Simulation summary

gas-phase DEA pathway from SiF2(NiPr2) to the fragment anion NiPr2⁻ and its neutral counterpart SiF2 by r2SCAN-D4//ωB97X-D3(BJ) (remark: not checked against measurements) → minimum energy thermochemically required for the reaction at 0 K 1.46 eV
gas-phase dissociative ionization e⁻ + EtOH → OEt + H⁺ + 2 e⁻, parent molecule: ethanol by PBE0-D3(BJ)//ωB97X-D3(BJ) (remark: a structure keeps a stray imaginary mode) → minimum energy thermochemically required for the reaction at 0 K 17.80 eV
gas-phase ion-pair formation e⁻ + GeMeBr → GeBr⁺ + CH3⁻ + e⁻ by ωB97M-V//ωB97X-D3(BJ) (remark: not checked against measurements) → minimum energy thermochemically required for the reaction at 0 K 9.88 eV
gas-phase dissociative ionization e⁻ + i-C3F7OCH3 → CH3OC(CF3)2⁺ + F + 2 e⁻, parent molecule: heptafluoroisopropyl methyl ether by B2GP-PLYP-D3(BJ)//ωB97X-D3(BJ) (remark: this method's mean absolute error is over its lab check's limit) → minimum energy thermochemically required for the reaction at 0 K 12.75 eV
P(OH)2⁺ + OH + 2e⁻ channel in electron ionization of gas-phase P(OH)3 by ωB97M-V//ωB97X-D3(BJ) (remark: not checked against measurements) → minimum energy thermochemically required for the reaction at 0 K 11.53 eV
gas-phase dissociative ionization e⁻ + SiMe2(OSiMe3) → SiMe(OSiMe3)⁺ + CH3 + 2 e⁻ by PBE0-D3(BJ)//ωB97X-D3(BJ) (remark: not checked against measurements) → minimum energy thermochemically required for the reaction at 0 K 9.81 eV
the gas-phase ion-pair formation e⁻ + GaH2(NHMe) → GaH(NHMe)⁺ + H⁻ + e⁻ by ωB97M-V//ωB97X-D3(BJ) (remark: not checked against measurements) → minimum energy thermochemically required for the reaction at 0 K 9.34 eV
gas-phase dissociative ionization e⁻ + W(vinyl)F5 → W(vinyl)F4 + F⁺ + 2 e⁻ by B2GP-PLYP-D3(BJ)//ωB97X-D3(BJ) (remark: not checked against measurements) → minimum energy thermochemically required for the reaction at 0 K 21.54 eV